Relaxed structures from a DFT study of Os on Cu's site at the 1/2⟨110⟩ 60° dislocation in Cu (Fm-3m)

They can include metastable forms and reference structures, such as a clean host or a free molecule. Learned potentials proposed many of the starting structures, and made any amorphous part.

The defect in the dipole's cell (Cu629Os), relaxed in PBEsol with the first 423 atoms held:
630
Lattice="38.3183 0 -0.6299 1.134 24.7042 0.6525 0 0 7.559" pbc="T T T"
Cu 37.302 9.267 -0.253
Cu 34.447 11.239 -0.177
Cu 25.798 4.902 -0.086
Cu 21.376 4.965 -0.121
Cu 16.905 5.121 -0.135
Cu 22.924 6.986 -0.073
Cu 27.272 6.958 -0.053
Cu 31.613 7.018 -0.056
Cu 18.603 7.118 -0.092
Cu 35.933 7.139 -0.117
Cu 33.022 9.123 -0.106
Cu 36.321 1.027 0.007
Cu 33.232 2.956 -0.027
Cu 37.722 3.107 0.033
Cu 30.205 4.933 -0.049
Cu 34.618 5.036 -0.019
Cu 24.434 9.028 -0.037
Cu 28.729 9.04 -0.048
Cu 20.152 9.137 -0.045
Cu 1.882 7.311 0.271
Cu 36.044 23.65 0.636
Cu 2.519 1.179 0.718
Cu 0.779 5.183 0.729
Cu 37.773 19.651 0.664
Cu 39.147 21.733 0.676
Cu 3.948 3.23 0.837
Cu 36.519 17.538 0.844
Cu 7.054 1.239 0.867
Cu 38.01 13.446 0.908
Cu 16.083 1.089 0.986
Cu 11.574 1.232 0.953
Cu 8.514 3.272 1.002
Cu 5.376 5.264 1.049
Cu 36.582 11.314 0.997
Cu 17.604 3.058 1.067
Cu 13.071 3.241 1.051
Cu 19.151 5.034 1.129
Cu 14.624 5.216 1.125
Cu 9.965 5.306 1.124
Cu 38.073 7.225 1.056
Cu 35.164 9.186 1.094
Cu 34.068 0.947 1.237
Cu 23.59 4.921 1.154
Cu 28.002 4.907 1.194
Cu 32.408 4.977 1.225
Cu 20.756 7.04 1.176
Cu 25.098 6.959 1.198
Cu 29.444 6.98 1.209
Cu 33.777 7.071 1.185
Cu 16.478 7.215 1.163
Cu 8.213 7.37 1.197
Cu 12.332 7.409 1.169
Cu 26.582 9.021 1.222
Cu 22.288 9.067 1.22
Cu 30.876 9.075 1.191
Cu 18.027 9.23 1.212
Cu 13.807 9.441 1.219
Cu 9.595 9.493 1.25
Cu 32.311 11.181 1.15
Cu 35.471 3.026 1.258
Cu 36.843 5.107 1.274
Cu 5.38 9.435 1.33
Cu 19.519 11.247 1.256
Cu 6.79 11.538 1.327
Cu 15.279 11.455 1.26
Cu 11.032 11.574 1.276
Cu 16.753 13.47 1.3
Cu 8.23 13.638 1.325
Cu 12.496 13.624 1.302
Cu 9.696 15.72 1.333
Cu 13.987 15.659 1.337
Cu 6.839 17.767 1.347
Cu 3.883 19.775 1.335
Cu 2.234 23.81 1.326
Cu 4.005 7.338 1.35
Cu 2.533 11.462 1.442
Cu 3.964 13.57 1.393
Cu 1.111 15.571 1.445
Cu 5.401 15.675 1.358
Cu 2.503 17.683 1.365
Cu 15.524 17.684 1.382
Cu 11.186 17.778 1.36
Cu 8.288 19.837 1.367
Cu 12.703 19.811 1.406
Cu 5.296 21.849 1.355
Cu 9.753 21.882 1.421
Cu 6.732 23.905 1.412
Cu 1.119 9.351 1.524
Cu 14.21 21.822 1.469
Cu 15.713 23.815 1.548
Cu 11.227 23.913 1.505
Cu 0.26 1.11 1.93
Cu 36.899 21.653 1.904
Cu 38.3 23.733 1.927
Cu 1.669 3.186 1.986
Cu 38.663 17.619 2.031
Cu 4.785 1.219 2.052
Cu 9.318 1.248 2.18
Cu 13.827 1.177 2.232
Cu 6.231 3.251 2.2
Cu 3.078 5.236 2.17
Cu 38.716 11.397 2.162
Cu 37.29 15.494 2.156
Cu 15.343 3.156 2.32
Cu 10.794 3.279 2.294
Cu 37.302 9.267 2.267
Cu 34.447 11.239 2.343
Cu 35.876 13.363 2.262
Cu 25.798 4.902 2.434
Cu 21.376 4.965 2.399
Cu 16.905 5.121 2.384
Cu 7.662 5.286 2.365
Cu 12.299 5.29 2.387
Cu 22.924 6.986 2.447
Cu 18.603 7.118 2.427
Cu 35.933 7.139 2.403
Cu 14.389 7.326 2.424
Cu 10.282 7.41 2.438
Cu 33.022 9.123 2.414
Cu 36.321 1.027 2.526
Cu 33.232 2.956 2.492
Cu 30.205 4.933 2.47
Cu 34.618 5.036 2.501
Cu 27.272 6.958 2.466
Cu 31.613 7.018 2.463
Cu 6.117 7.343 2.503
Cu 24.434 9.028 2.483
Cu 28.729 9.04 2.472
Cu 20.152 9.137 2.475
Cu 15.915 9.339 2.473
Cu 7.49 9.461 2.54
Cu 11.7 9.499 2.49
Cu 17.398 11.351 2.517
Cu 13.156 11.537 2.525
Cu 37.722 3.107 2.552
Cu 4.665 11.505 2.634
Cu 8.911 11.566 2.556
Cu 6.098 13.609 2.611
Cu 10.362 13.648 2.569
Cu 14.627 13.561 2.56
Cu 16.121 15.583 2.602
Cu 7.548 15.706 2.6
Cu 11.843 15.705 2.593
Cu 4.669 17.732 2.61
Cu 13.359 17.744 2.632
Cu 9.011 17.784 2.611
Cu 1.675 19.72 2.579
Cu 6.086 19.815 2.609
Cu 10.493 19.836 2.647
Cu 3.066 21.799 2.589
Cu 7.524 21.876 2.647
Cu 4.482 23.87 2.623
Cu 3.256 9.406 2.669
Cu 1.828 13.517 2.715
Cu 3.254 15.63 2.651
Cu 14.919 19.76 2.68
Cu 16.449 21.751 2.742
Cu 11.98 21.866 2.709
Cu 8.982 23.918 2.724
Cu 1.882 7.311 2.79
Cu 13.468 23.881 2.791
Cu 2.519 1.179 3.238
Cu 0.779 5.183 3.249
Cu 37.773 19.651 3.183
Cu 39.147 21.733 3.195
Cu 36.044 23.65 3.156
Cu 7.054 1.239 3.387
Cu 3.948 3.23 3.357
Cu 38.01 13.446 3.427
Cu 36.519 17.538 3.364
Cu 16.083 1.089 3.505
Cu 11.574 1.232 3.472
Cu 8.514 3.272 3.521
Cu 36.582 11.314 3.517
Cu 17.604 3.058 3.587
Cu 13.071 3.241 3.571
Cu 19.151 5.034 3.649
Cu 14.624 5.216 3.644
Cu 5.376 5.264 3.569
Cu 9.965 5.306 3.644
Cu 38.073 7.225 3.576
Cu 35.164 9.186 3.614
Cu 23.59 4.921 3.674
Cu 28.002 4.907 3.713
Cu 32.408 4.977 3.744
Cu 20.756 7.04 3.696
Cu 25.098 6.959 3.718
Cu 29.444 6.98 3.729
Cu 33.777 7.071 3.705
Cu 16.478 7.215 3.683
Cu 8.213 7.37 3.717
Cu 12.332 7.409 3.689
Cu 26.582 9.021 3.741
Cu 22.288 9.067 3.739
Cu 30.876 9.075 3.711
Cu 18.027 9.23 3.732
Cu 13.807 9.441 3.739
Cu 32.311 11.181 3.669
Cu 34.068 0.947 3.757
Cu 35.471 3.026 3.777
Cu 36.843 5.107 3.793
Cu 5.38 9.435 3.849
Cu 9.595 9.493 3.769
Cu 19.519 11.247 3.776
Cu 6.79 11.538 3.847
Cu 15.279 11.455 3.779
Cu 11.032 11.574 3.796
Cu 16.753 13.47 3.819
Cu 8.23 13.638 3.844
Cu 12.496 13.624 3.822
Cu 2.234 23.81 3.846
Cu 4.005 7.338 3.87
Cu 3.964 13.57 3.913
Cu 5.401 15.675 3.878
Cu 9.696 15.72 3.853
Cu 13.987 15.659 3.857
Cu 2.503 17.683 3.885
Cu 15.524 17.684 3.902
Cu 6.839 17.767 3.866
Cu 11.186 17.778 3.88
Cu 3.883 19.775 3.854
Cu 8.288 19.837 3.887
Cu 12.703 19.811 3.925
Cu 5.296 21.849 3.875
Cu 9.753 21.882 3.941
Cu 6.732 23.905 3.932
Cu 1.119 9.351 4.043
Cu 2.533 11.462 3.961
Cu 1.111 15.571 3.965
Cu 14.21 21.822 3.989
Cu 11.227 23.913 4.024
Cu 15.713 23.815 4.068
Cu 0.26 1.11 4.449
Cu 36.899 21.653 4.424
Cu 38.3 23.733 4.447
Cu 1.669 3.186 4.505
Cu 38.663 17.619 4.55
Cu 4.785 1.219 4.571
Cu 9.318 1.248 4.7
Cu 6.231 3.251 4.719
Cu 3.078 5.236 4.69
Cu 38.716 11.397 4.681
Cu 37.29 15.494 4.676
Cu 13.827 1.177 4.751
Cu 15.343 3.156 4.84
Cu 10.794 3.279 4.814
Cu 37.302 9.267 4.786
Cu 35.876 13.363 4.781
Cu 21.376 4.965 4.919
Cu 16.905 5.121 4.904
Cu 7.662 5.286 4.885
Cu 12.299 5.29 4.907
Cu 18.603 7.118 4.947
Cu 35.933 7.139 4.922
Cu 14.389 7.326 4.943
Cu 33.022 9.123 4.934
Cu 34.447 11.239 4.862
Cu 36.321 1.027 5.046
Cu 33.232 2.956 5.012
Cu 25.798 4.902 4.953
Cu 30.205 4.933 4.99
Cu 34.618 5.036 5.02
Cu 22.924 6.986 4.966
Cu 27.272 6.958 4.986
Cu 31.613 7.018 4.983
Cu 6.117 7.343 5.022
Cu 10.282 7.41 4.958
Cu 24.434 9.028 5.003
Cu 28.729 9.04 4.992
Cu 20.152 9.137 4.994
Cu 15.915 9.339 4.992
Cu 11.7 9.499 5.01
Cu 17.398 11.351 5.037
Cu 13.156 11.537 5.045
Cu 37.722 3.107 5.072
Cu 7.49 9.461 5.06
Cu 8.911 11.566 5.076
Cu 6.098 13.609 5.131
Cu 10.362 13.648 5.089
Cu 14.627 13.561 5.08
Cu 16.121 15.583 5.122
Cu 7.548 15.706 5.12
Cu 11.843 15.705 5.113
Cu 4.669 17.732 5.129
Cu 9.011 17.784 5.13
Cu 1.675 19.72 5.099
Cu 6.086 19.815 5.129
Cu 3.066 21.799 5.109
Cu 4.482 23.87 5.142
Cu 3.256 9.406 5.188
Cu 4.665 11.505 5.153
Cu 1.828 13.517 5.234
Cu 3.254 15.63 5.17
Cu 13.359 17.744 5.151
Cu 10.493 19.836 5.167
Cu 14.919 19.76 5.199
Cu 7.524 21.876 5.167
Cu 11.98 21.866 5.229
Cu 8.982 23.918 5.244
Cu 1.882 7.311 5.31
Cu 16.449 21.751 5.262
Cu 13.468 23.881 5.311
Cu 37.773 19.651 5.703
Cu 39.147 21.733 5.715
Cu 36.044 23.65 5.675
Cu 2.519 1.179 5.758
Cu 0.779 5.183 5.768
Cu 7.054 1.239 5.907
Cu 3.948 3.23 5.877
Cu 38.01 13.446 5.947
Cu 36.519 17.538 5.883
Cu 16.083 1.089 6.025
Cu 11.574 1.232 5.992
Cu 8.514 3.272 6.041
Cu 36.582 11.314 6.036
Cu 17.604 3.058 6.107
Cu 13.071 3.241 6.09
Cu 5.376 5.264 6.088
Cu 38.073 7.225 6.096
Cu 35.164 9.186 6.133
Cu 23.59 4.921 6.194
Cu 28.002 4.907 6.233
Cu 19.151 5.034 6.168
Cu 14.624 5.216 6.164
Cu 9.965 5.306 6.164
Cu 20.756 7.04 6.215
Cu 25.098 6.959 6.237
Cu 29.444 6.98 6.249
Cu 33.777 7.071 6.224
Cu 16.478 7.215 6.202
Cu 8.213 7.37 6.236
Cu 12.332 7.409 6.209
Cu 30.876 9.075 6.231
Cu 32.311 11.181 6.189
Cu 34.068 0.947 6.277
Cu 35.471 3.026 6.297
Cu 32.408 4.977 6.264
Cu 36.843 5.107 6.313
Cu 26.582 9.021 6.261
Cu 22.288 9.067 6.259
Cu 18.027 9.23 6.251
Cu 13.807 9.441 6.258
Cu 9.595 9.493 6.289
Cu 19.519 11.247 6.296
Cu 15.279 11.455 6.299
Cu 11.032 11.574 6.316
Cu 16.753 13.47 6.339
Cu 12.496 13.624 6.342
Cu 4.005 7.338 6.389
Cu 5.38 9.435 6.369
Cu 6.79 11.538 6.367
Cu 3.964 13.57 6.433
Cu 8.23 13.638 6.364
Cu 5.401 15.675 6.397
Cu 9.696 15.72 6.373
Cu 13.987 15.659 6.377
Cu 2.503 17.683 6.404
Cu 15.524 17.684 6.422
Cu 6.839 17.767 6.386
Cu 11.186 17.778 6.4
Cu 3.883 19.775 6.374
Cu 8.288 19.837 6.406
Cu 12.703 19.811 6.445
Cu 5.296 21.849 6.395
Cu 2.234 23.81 6.365
Cu 2.533 11.462 6.481
Cu 1.111 15.571 6.484
Cu 14.21 21.822 6.509
Cu 9.753 21.882 6.461
Cu 6.732 23.905 6.452
Cu 11.227 23.913 6.544
Cu 1.119 9.351 6.563
Cu 15.713 23.815 6.588
Cu 36.899 21.653 6.944
Cu 0.26 1.11 6.969
Cu 1.669 3.186 7.025
Cu 38.3 23.733 6.966
Cu 4.785 1.219 7.091
Cu 38.663 17.619 7.07
Cu 9.318 1.248 7.22
Cu 6.231 3.251 7.239
Cu 3.078 5.236 7.209
Cu 38.716 11.397 7.201
Cu 37.29 15.494 7.196
Cu 13.827 1.177 7.271
Cu 10.794 3.279 7.334
Cu 35.876 13.363 7.301
Cu 15.343 3.156 7.359
Cu 7.662 5.286 7.405
Cu 12.299 5.29 7.426
Cu 6.117 7.343 7.542
Cu 14.389 7.326 7.463
Cu 10.282 7.41 7.478
Cu 15.915 9.339 7.512
Cu 11.7 9.499 7.53
Cu 7.49 9.461 7.58
Cu 17.398 11.351 7.556
Cu 13.156 11.537 7.565
Cu 8.911 11.566 7.595
Cu 10.362 13.648 7.61
Cu 14.627 13.561 7.599
Cu 16.121 15.583 7.641
Cu 7.548 15.706 7.64
Cu 11.843 15.705 7.633
Cu 4.669 17.732 7.649
Cu 1.675 19.72 7.619
Cu 6.086 19.815 7.648
Cu 3.066 21.799 7.628
Cu 3.256 9.406 7.708
Cu 4.665 11.505 7.673
Cu 6.098 13.609 7.651
Cu 3.254 15.63 7.69
Cu 13.359 17.744 7.671
Cu 9.011 17.784 7.651
Cu 10.493 19.836 7.686
Cu 14.919 19.76 7.72
Cu 7.524 21.876 7.688
Cu 11.98 21.866 7.75
Cu 4.482 23.87 7.662
Cu 1.828 13.517 7.754
Cu 16.449 21.751 7.781
Cu 8.982 23.918 7.763
Cu 13.468 23.881 7.83
Cu 18.337 0.993 -0.263
Cu 27.321 0.825 -0.154
Cu 22.831 0.853 -0.231
Cu 19.85 2.972 -0.185
Cu 31.82 0.884 -0.055
Cu 24.317 2.871 -0.146
Cu 28.773 2.869 -0.082
Cu 30.177 11.138 -0.063
Cu 31.608 13.245 -0.091
Cu 25.911 11.087 -0.015
Cu 21.644 11.16 -0.005
Cu 23.113 13.186 0.028
Cu 27.363 13.169 -0.005
Cu 28.781 15.282 0.007
Cu 30.152 17.399 0.033
Cu 24.566 15.223 0.064
Cu 25.984 17.278 0.132
Cu 21.874 17.392 0.129
Cu 24.014 19.451 0.174
Cu 28.651 19.462 0.198
Cu 25.511 21.474 0.265
Cu 22.473 23.551 0.324
Cu 33.243 19.515 0.441
Cu 30.085 21.498 0.382
Cu 26.989 23.501 0.389
Cu 31.524 23.531 0.528
Cu 34.638 21.572 0.592
Cu 20.587 0.909 1.007
Cu 35.156 15.408 1.003
Cu 25.073 0.824 1.06
Cu 22.085 2.911 1.088
Cu 26.545 2.857 1.144
Cu 33.742 13.292 1.095
Cu 29.567 0.839 1.159
Cu 31 2.899 1.208
Cu 28.045 11.103 1.226
Cu 29.483 13.207 1.222
Cu 30.891 15.312 1.212
Cu 32.264 17.405 1.167
Cu 23.776 11.104 1.253
Cu 25.239 13.153 1.278
Cu 20.992 13.265 1.295
Cu 26.677 15.224 1.307
Cu 22.461 15.283 1.334
Cu 18.244 15.486 1.345
Cu 23.926 17.322 1.384
Cu 28.057 17.374 1.357
Cu 19.793 17.5 1.394
Cu 21.685 19.506 1.427
Cu 17.147 19.687 1.429
Cu 26.328 19.423 1.45
Cu 30.93 19.483 1.532
Cu 23.225 21.495 1.506
Cu 18.698 21.66 1.489
Cu 27.79 21.467 1.571
Cu 24.726 23.506 1.607
Cu 20.217 23.631 1.572
Cu 29.247 23.5 1.708
Cu 32.361 21.517 1.754
Cu 35.531 19.576 1.857
Cu 33.785 23.576 1.853
Cu 34.39 17.448 2.24
Cu 22.827 0.861 2.285
Cu 18.337 0.993 2.256
Cu 19.852 2.97 2.335
Cu 27.318 0.821 2.365
Cu 24.317 2.869 2.372
Cu 28.773 2.868 2.438
Cu 31.609 13.244 2.428
Cu 33.019 15.345 2.381
Cu 31.818 0.882 2.464
Cu 25.912 11.085 2.504
Cu 30.178 11.137 2.457
Cu 21.645 11.162 2.515
Cu 23.115 13.192 2.548
Cu 27.364 13.163 2.516
Cu 28.779 15.286 2.527
Cu 18.873 13.365 2.559
Cu 24.569 15.234 2.581
Cu 20.356 15.379 2.602
Cu 25.98 17.311 2.633
Cu 30.154 17.401 2.555
Cu 21.877 17.397 2.65
Cu 17.672 17.601 2.65
Cu 23.993 19.443 2.685
Cu 28.642 19.456 2.721
Cu 19.398 19.597 2.691
Cu 25.499 21.458 2.782
Cu 20.956 21.565 2.757
Cu 22.469 23.555 2.844
Cu 17.963 23.726 2.821
Cu 30.071 21.489 2.902
Cu 26.981 23.487 2.907
Cu 33.24 19.514 2.957
Cu 31.519 23.526 3.047
Cu 34.639 21.572 3.111
Cu 20.587 0.909 3.529
Cu 35.155 15.408 3.523
Cu 25.073 0.826 3.578
Cu 22.086 2.909 3.61
Cu 33.741 13.293 3.614
Cu 29.567 0.839 3.678
Cu 26.544 2.857 3.663
Cu 31.001 2.901 3.727
Cu 28.046 11.102 3.748
Cu 29.484 13.208 3.739
Cu 30.893 15.311 3.731
Cu 32.268 17.402 3.686
Cu 23.776 11.105 3.772
Cu 25.239 13.156 3.794
Cu 20.992 13.265 3.815
Cu 26.677 15.233 3.818
Cu 22.462 15.284 3.855
Cu 18.244 15.486 3.864
Cu 23.928 17.324 3.904
Cu 28.058 17.37 3.866
Cu 19.793 17.5 3.911
Cu 26.326 19.419 3.929
Cu 17.148 19.687 3.949
Cu 21.686 19.507 3.952
Cu 23.222 21.497 4.022
Cu 18.698 21.66 4.011
Cu 30.936 19.48 4.053
Cu 27.783 21.461 4.086
Cu 24.72 23.517 4.119
Cu 20.217 23.631 4.092
Cu 29.245 23.498 4.229
Cu 32.362 21.515 4.27
Cu 35.529 19.575 4.376
Cu 33.786 23.576 4.372
Cu 22.83 0.855 4.807
Cu 18.337 0.993 4.776
Cu 34.391 17.447 4.761
Cu 27.32 0.825 4.884
Cu 24.317 2.87 4.891
Cu 19.85 2.972 4.855
Cu 31.608 13.245 4.949
Cu 33.02 15.344 4.902
Cu 31.82 0.883 4.983
Cu 28.772 2.868 4.957
Cu 25.912 11.087 5.022
Cu 30.177 11.139 4.976
Cu 21.644 11.161 5.035
Cu 27.363 13.17 5.034
Cu 28.781 15.28 5.048
Cu 23.114 13.188 5.068
Cu 18.872 13.364 5.078
Cu 24.567 15.226 5.1
Cu 20.354 15.376 5.122
Cu 25.985 17.29 5.139
Cu 30.156 17.397 5.075
Cu 21.875 17.392 5.171
Cu 17.674 17.601 5.169
Cu 24.017 19.456 5.199
Cu 28.66 19.459 5.242
Cu 19.398 19.597 5.212
Cu 25.497 21.492 5.291
Cu 20.96 21.563 5.277
Cu 17.963 23.726 5.341
Cu 30.086 21.495 5.42
Cu 26.985 23.502 5.425
Cu 22.473 23.552 5.364
Cu 33.245 19.515 5.479
Cu 34.639 21.572 5.63
Cu 31.524 23.529 5.566
Cu 20.586 0.91 6.048
Cu 35.156 15.408 6.043
Cu 25.074 0.83 6.099
Cu 22.087 2.906 6.129
Cu 33.742 13.292 6.134
Cu 29.575 0.847 6.198
Cu 26.545 2.859 6.183
Cu 31.003 2.905 6.247
Cu 32.269 17.402 6.206
Cu 23.777 11.105 6.291
Cu 28.045 11.104 6.266
Cu 25.239 13.154 6.315
Cu 29.483 13.205 6.261
Cu 20.992 13.267 6.335
Cu 26.675 15.231 6.34
Cu 30.891 15.312 6.252
Cu 22.466 15.289 6.374
Cu 18.244 15.486 6.384
Cu 23.939 17.34 6.424
Cu 28.05 17.369 6.39
Cu 19.792 17.499 6.432
Os 26.344 19.424 6.467
Cu 21.693 19.505 6.469
Cu 17.146 19.686 6.468
Cu 23.224 21.496 6.545
Cu 18.697 21.66 6.53
Cu 30.946 19.482 6.575
Cu 27.811 21.498 6.608
Cu 24.725 23.513 6.646
Cu 20.217 23.631 6.612
Cu 29.26 23.514 6.749
Cu 32.366 21.519 6.792
Cu 35.53 19.576 6.897
Cu 33.787 23.577 6.893
Cu 34.391 17.447 7.281
Cu 33.019 15.345 7.422
Cu 18.872 13.364 7.598
Cu 20.354 15.377 7.641
Cu 17.674 17.601 7.69
Cu 19.397 19.597 7.729
Cu 20.96 21.564 7.795
Cu 17.963 23.726 7.861
